Computed values

Q: What does r2SCAN+rVV10 give for the (01-11) surface of HgTe (P-3m1) (remark: perhaps lowered by a distortion)?
A: The surface energy per unit area is 0.2 J/m2.

Task: estimate the DFT (r2SCAN) result for the Tc2MnB (131) surface (Cmcm).
Answer: surface energy per unit area 2.8 J/m2

Task: estimate the DFT (r2SCAN) result for the BaPd5Bi3 (021) surface (Cmcm).
Answer: surface energy per unit area 0.7 J/m2

Task: estimate the DFT (r2SCAN) result for the (10-1) surface of CsZn4Fe5S12 (P1) (remark: may be polar).
Answer: surface energy per unit area 0.5 J/m2

Q: What does DFT (r2SCAN) give for the K5Ag6TbCu2F32 (101) surface (P2) (remark: may be polar)?
A: The surface energy per unit area is 0.3 J/m2.

Task: estimate the r2SCAN+rVV10 result for the Zn9Be2Mn2As2Te10 (101) surface (P4_2/nmc) (remark: may be polar).
Answer: surface energy per unit area 0.6 J/m2

Q: What does DFT (r2SCAN) give for the LiLa2YHfTiO9 (10-2) surface (P-1)?
A: The surface energy per unit area is 1.3 J/m2.

Task: estimate the DFT (r2SCAN) result for the MnIrSi (100) surface (Pnma).
Answer: surface energy per unit area 1.9 J/m2

Task: estimate the DFT (r2SCAN) result for the (10-1) surface of Mn2VO5 (C2/c).
Answer: surface energy per unit area 0.8 J/m2

Q: What does DFT (r2SCAN) give for the CoNi4Cu (031) surface (Pmmm)?
A: The surface energy per unit area is 2.0 J/m2.

Q: What does DFT (r2SCAN) give for the GeSe2S (100) surface (Cc)?
A: The surface energy per unit area is 0.3 J/m2.

Task: estimate the DFT (r2SCAN) result for the (001) facet of trivanadium heptoxide (V3O7) (C2/c) (differently terminated) (remark: may be polar).
Answer: surface energy per unit area 1.1 J/m2

Q: What does DFT (r2SCAN) give for the Cs8CrO5(N3)3F (001) surface (C2) (spin-paired calculation)?
A: The surface energy per unit area is 0.2 J/m2.

Q: What does DFT (r2SCAN) give for the Pt2MnAl (112) surface (I4/mmm)?
A: The surface energy per unit area is 1.5 J/m2.

Task: estimate the r2SCAN+rVV10 result for the Mg2BiI (211) surface (I-42d).
Answer: surface energy per unit area 0.4 J/m2

Task: estimate the DFT (r2SCAN) result for the (001) facet of niobium oxyphosphate (NbO(PO4)) (P-4m2) (remark: may be polar).
Answer: surface energy per unit area 2.0 J/m2